DFT results

| crystal | space group | system | theory | remark | result |
|---|---|---|---|---|---|
| BaAu2GaAl | I-4m2 | - | DFT (r2SCAN) | - | density of states within about 0.4 eV of the Fermi level 0.484 states/eV per atom |
| CoAu2In2 | P3m1 | gallium replacing gold (11-fold site), 1-in-12 replacement | DFT (r2SCAN) | doubtful | density of states within about 0.4 eV of the Fermi level 0.419 states/eV per atom; spin polarisation near the Fermi level -40.01 %; net spin moment of the cell 9.424 μB |
| Pt3In8Ga | Pm-3m | - | DFT (LDA) | - | density of states within about 0.4 eV of the Fermi level 0.344 states/eV per atom |
| cubic trivanadium silicide | - | ruthenium replacing vanadium, 1-in-24 replacement | r2SCAN+rVV10 | - | density of states within about 0.4 eV of the Fermi level 1.059 states/eV per atom |
| Zr2Si (dizirconium silicide) | I4/mcm | - | PBEsol+SOC | - | density of states within about 0.4 eV of the Fermi level 0.618 states/eV per atom |
| ZrAu6Ag | C2/m | neutral vacant zirconium site, supercell of 32 atoms | DFT (r2SCAN) | - | density of states within about 0.4 eV of the Fermi level 0.383 states/eV per atom |
| Y2IrPd3Ga4 | P-4m2 | zinc replacing gallium (site 2 of 3), 1-in-12 replacement | hybrid DFT (HSE06) | - | density of states within about 0.4 eV of the Fermi level 0.436 states/eV per atom |
| Fe5CoPt4 | Pmmm | - | r2SCAN+rVV10 | - | density of states within about 0.4 eV of the Fermi level 0.671 states/eV per atom; spin polarisation near the Fermi level -63.86 %; largest spin moment on one atom 3.321 μB |
| K2TaSnO6 | Fm-3m | indium replacing tin, 1-in-4 replacement | DFT (r2SCAN) | - | density of states within about 0.4 eV of the Fermi level 0.602 states/eV per atom |
| Zr2Pt3NiSi4 | P-4m2 | - | DFT (LDA) | - | density of states within about 0.4 eV of the Fermi level 0.408 states/eV per atom |
| Hf4Ta2Al3C3 | C2/c | neutral Hf vacancy (site 1 of 2), 24-atom cell | DFT (PBEsol) | - | density of states within about 0.4 eV of the Fermi level 0.420 states/eV per atom |
| Rh3Ni | Pm-3m | platinum replacing nickel, 1-in-8 replacement | DFT (PBEsol) | - | density of states within about 0.4 eV of the Fermi level 1.501 states/eV per atom; spin polarisation near the Fermi level -4.02 %; largest spin moment on one atom 0.835 μB |